Computed values

1. tetragonal KInSn2O6 (space group P4/mmm): DFT-PBEsol (remark: doubtful) density of states within about 0.2 eV of the Fermi level 0.039 states/eV per atom
2. tetragonal CoAu3AgCd3 (space group P4mm), -2.4% [001] uniaxial strain: DFT-PBE magnetic moment 0.19 μB/atom
3. tetragonal Sr2TiPbO6 (space group P4/mmm): SevenNet-l3i5 (machine-learned potential) bulk modulus 128 GPa
4. monoclinic TiGeSi (space group C2/c), +1% [001] uniaxial strain: vdW-DF-C09 density of states within about 0.2 eV of the Fermi level 0.379 states/eV per atom
5. Hf3SnO8 (space group Amm2), +1.2% biaxial strain in the (001) plane: DFT (LDA) longest distance from Sn to its first shell of neighbours 2.070 Å, strain normal to the (001) plane -0.559 %
6. monoclinic MgZn3Sn2Si2N8 (space group C2), -1.2% [100] uniaxial strain: DFT-PBE hole mass (harmonic mean over directions) 1.201 m_e, energy relative to the unstrained cell 1.185 meV/atom, uniaxial stress, positive in tension -2.516 GPa
7. PtCo2Ge6 (space group Immm): PET-OMat-S (machine-learned potential) lowest optical phonon at the zone centre (negative if imaginary) 75.59 cm⁻¹
8. Zr3C (space group R-3c): DFT-PBEsol elastic constant C33 230.4 GPa, elastic constant C44 57.09 GPa